Calculated properties

[r²SCAN] Na3Sr2TaS6 (C2/m, monoclinic): Sr-site V_zz = 2.67 ×10²¹ V/m², quadrupole asymmetry parameter for strontium = 0.29, modulus of the strontium nuclear quadrupole coupling e²Qq/h = 19.7 MHz, frequency of the uppermost Sr NQR line = 3.26 MHz, Ta-site V_zz = -6.89 ×10²¹ V/m², quadrupole asymmetry parameter for tantalum = 0.46
[r²SCAN] La2FeSi3 (Fmmm, orthorhombic): Fe-site V_zz = 9.57 ×10²¹ V/m², quadrupole asymmetry parameter for iron = 0.35
[r²SCAN] Sc3Ni2Zn (P4/mmm, tetragonal): Ni-site V_zz = 0.05 ×10²¹ V/m², quadrupole asymmetry parameter for nickel = 0.00, modulus of the nickel nuclear quadrupole coupling e²Qq/h = 0.186 MHz, frequency of the uppermost Ni NQR line = 0.093 MHz, Zn-site V_zz = 0.53 ×10²¹ V/m², quadrupole asymmetry parameter for zinc = 0.00
[r²SCAN] Ag3(AsO4)2 (P2_1/c, monoclinic): As-site V_zz = -6.34 ×10²¹ V/m², quadrupole asymmetry parameter for arsenic = 0.61, modulus of the arsenic nuclear quadrupole coupling e²Qq/h = 47.7 MHz, frequency of the uppermost As NQR line = 25.3 MHz
[r²SCAN] Ti5VPd4 (P4/mmm, tetragonal): V-site V_zz = 5.24 ×10²¹ V/m², quadrupole asymmetry parameter for vanadium = 0.00, modulus of the vanadium nuclear quadrupole coupling e²Qq/h = 6.59 MHz, frequency of the uppermost V NQR line = 1.41 MHz
[r²SCAN] Mn2NiRh5 (Pbam): Mn-site V_zz = 0.87 ×10²¹ V/m², quadrupole asymmetry parameter for manganese = 0.85, modulus of the manganese nuclear quadrupole coupling e²Qq/h = 6.98 MHz, frequency of the uppermost Mn NQR line = 1.89 MHz, Ni-site V_zz = 1.02 ×10²¹ V/m², quadrupole asymmetry parameter for nickel = 0.72
[r²SCAN] Mn2NiRhN (P4/mmm, tetragonal): Mn-site V_zz = -5.90 ×10²¹ V/m², quadrupole asymmetry parameter for manganese = 0.03, modulus of the manganese nuclear quadrupole coupling e²Qq/h = 47.1 MHz, frequency of the uppermost Mn NQR line = 14.1 MHz, Ni-site V_zz = 1.61 ×10²¹ V/m², quadrupole asymmetry parameter for nickel = 0.00
[r²SCAN] KPaO2Se (P4mm, tetragonal): K-site V_zz = 2.43 ×10²¹ V/m², quadrupole asymmetry parameter for potassium = 0.00, modulus of the potassium nuclear quadrupole coupling e²Qq/h = 3.54 MHz, frequency of the uppermost K NQR line = 1.77 MHz, Pa-site V_zz = 55.2 ×10²¹ V/m², quadrupole asymmetry parameter for protactinium = 0.00
[r²SCAN] MgZrP2 (R-3m, rhombohedral): Mg-site V_zz = 0.15 ×10²¹ V/m², quadrupole asymmetry parameter for magnesium = 0.00, modulus of the magnesium nuclear quadrupole coupling e²Qq/h = 0.706 MHz, frequency of the uppermost Mg NQR line = 0.212 MHz, Zr-site V_zz = -1.18 ×10²¹ V/m², quadrupole asymmetry parameter for zirconium = 0.00
[r²SCAN] MgHgS2 (Pmc21): Mg-site V_zz = 0.22 ×10²¹ V/m², quadrupole asymmetry parameter for magnesium = 0.97, modulus of the magnesium nuclear quadrupole coupling e²Qq/h = 1.07 MHz, frequency of the uppermost Mg NQR line = 0.285 MHz
[r2SCAN+U] CuPd2PtO6 (Cmmm, orthorhombic): Cu-site V_zz = -18.0 ×10²¹ V/m², quadrupole asymmetry parameter for copper = 0.12, modulus of the copper nuclear quadrupole coupling e²Qq/h = 95.8 MHz, frequency of the uppermost Cu NQR line = 48.0 MHz
[r²SCAN] SrC8 (Fddd, orthorhombic): Sr-site V_zz = -11.3 ×10²¹ V/m², quadrupole asymmetry parameter for strontium = 0.07, modulus of the strontium nuclear quadrupole coupling e²Qq/h = 83.4 MHz, frequency of the uppermost Sr NQR line = 13.9 MHz
[r²SCAN] Ag2MnGeS4 (I-42m, tetragonal): Ge-site V_zz = 0.63 ×10²¹ V/m², quadrupole asymmetry parameter for germanium = 0.10, modulus of the germanium nuclear quadrupole coupling e²Qq/h = 2.98 MHz, frequency of the uppermost Ge NQR line = 0.496 MHz, S-site V_zz = 13.7 ×10²¹ V/m², quadrupole asymmetry parameter for sulfur = 0.24
[r²SCAN] Ni3In (Pmmn, orthorhombic): In-site V_zz = -2.26 ×10²¹ V/m², quadrupole asymmetry parameter for indium = 0.57, modulus of the indium nuclear quadrupole coupling e²Qq/h = 42.2 MHz, frequency of the uppermost In NQR line = 6.85 MHz
[r²SCAN] V4ZnGeN2 (P-6m2): Zn-site V_zz = -9.07 ×10²¹ V/m², quadrupole asymmetry parameter for zinc = 0.00, modulus of the zinc nuclear quadrupole coupling e²Qq/h = 26.8 MHz, frequency of the uppermost Zn NQR line = 8.03 MHz, Ge-site V_zz = -18.6 ×10²¹ V/m², quadrupole asymmetry parameter for germanium = 0.00
[r2SCAN+rVV10] C11H12Cl4CuN2 (C2/c, monoclinic): N-site V_zz = -2.80 ×10²¹ V/m², quadrupole asymmetry parameter for nitrogen = 0.30, modulus of the nitrogen nuclear quadrupole coupling e²Qq/h = 1.38 MHz, frequency of the uppermost N NQR line = 1.14 MHz, Cu-site V_zz = -14.1 ×10²¹ V/m², quadrupole asymmetry parameter for copper = 0.00
[r2SCAN+rVV10] C15H11ClLiN3O4 (P-1, triclinic): Li-site V_zz = 0.178 ×10²¹ V/m², quadrupole asymmetry parameter for lithium = 0.06, modulus of the lithium nuclear quadrupole coupling e²Qq/h = 0.172 MHz, frequency of the uppermost Li NQR line = 0.086 MHz, Cl-site V_zz = 1.19 ×10²¹ V/m², quadrupole asymmetry parameter for chlorine = 0.49
[r2SCAN+rVV10] GaPSe2S2 (P222, orthorhombic): Se-site V_zz = 43.2 ×10²¹ V/m², quadrupole asymmetry parameter for selenium = 0.85, S-site V_zz = 18.0 ×10²¹ V/m², quadrupole asymmetry parameter for sulfur = 0.71, modulus of the sulfur nuclear quadrupole coupling e²Qq/h = 30.2 MHz, frequency of the uppermost S NQR line = 16.3 MHz
[r²SCAN] BaHg2TcF8 (P-1): Ba-site V_zz = 7.59 ×10²¹ V/m², quadrupole asymmetry parameter for barium = 0.53, modulus of the barium nuclear quadrupole coupling e²Qq/h = 43.3 MHz, frequency of the uppermost Ba NQR line = 22.7 MHz, Tc-site V_zz = 6.84 ×10²¹ V/m², quadrupole asymmetry parameter for technetium = 0.59
[r²SCAN] Hf3Co8Zn (R3m, rhombohedral): Zn-site V_zz = -0.18 ×10²¹ V/m², quadrupole asymmetry parameter for zinc = 0.00, modulus of the zinc nuclear quadrupole coupling e²Qq/h = 0.522 MHz, frequency of the uppermost Zn NQR line = 0.156 MHz
[r²SCAN] NiRh3Zn6 (P2_1/m, monoclinic): Ni-site V_zz = -2.44 ×10²¹ V/m², quadrupole asymmetry parameter for nickel = 0.03, modulus of the nickel nuclear quadrupole coupling e²Qq/h = 9.55 MHz, frequency of the uppermost Ni NQR line = 4.77 MHz
[r²SCAN] BaAu2GaSn (I-4m2, tetragonal): Ba-site V_zz = 6.85 ×10²¹ V/m², quadrupole asymmetry parameter for barium = 0.00, modulus of the barium nuclear quadrupole coupling e²Qq/h = 39.1 MHz, frequency of the uppermost Ba NQR line = 19.6 MHz, Ga-site V_zz = -3.29 ×10²¹ V/m², quadrupole asymmetry parameter for gallium = 0.00
[r²SCAN] Sc2Zn5Ga (Cmcm, orthorhombic): Ga-site V_zz = 0.76 ×10²¹ V/m², quadrupole asymmetry parameter for gallium = 0.23, modulus of the gallium nuclear quadrupole coupling e²Qq/h = 3.15 MHz, frequency of the uppermost Ga NQR line = 1.59 MHz
[r2SCAN+U] KWF5 (C2/c, monoclinic): K-site V_zz = -0.89 ×10²¹ V/m², quadrupole asymmetry parameter for potassium = 0.58, modulus of the potassium nuclear quadrupole coupling e²Qq/h = 1.30 MHz, frequency of the uppermost K NQR line = 0.684 MHz, W-site V_zz = -8.81 ×10²¹ V/m², quadrupole asymmetry parameter for tungsten = 0.22